[DFT-HSE06] 4H-silicon carbide, complex of a Cl-on-C substitution and the H interstitial (Cl(C)–Hᵢ), 4H polytype, charge +1, spin 1/2, on the quasi-cubic site of C, about C1 symmetry, nucleus: C with 4 Si at 1.86 to 1.89 Å, 4.36 Å from the atom with the most spin: principal ¹³C hyperfine value (smallest in size) = 43.1 MHz, principal ¹³C hyperfine value (middle in size) = 43.2 MHz, principal ¹³C hyperfine value (largest in size) = 46.2 MHz, core-polarization part of the isotropic ¹³C hyperfine coupling = 0.24 MHz